First-principles data

r2SCAN molecular dynamics predicts that the recoil ejection of S from the surface of copper (111) (clean starting surface, added sulfur coverage 1.5 nm⁻²) (individual trajectory of sulfur recoiling perpendicularly outward from the very top of the slab, initial kinetic energy 5.005 eV, 3 S–Cu bonds to the surface, 0 K, 0.66 nm² cell) has a kinetic energy of S along the surface normal at t = 9.82 fs of 3.94 eV, a kinetic energy of S along the surface normal at t = 22.25 fs of 2.18 eV, a kinetic energy of S along the surface normal at t = 39.49 fs of 1.12 eV, a kinetic energy of S along the surface normal at t = 63.18 fs of 0.53 eV and a kinetic energy of S along the surface normal at t = 92.91 fs of 0.26 eV.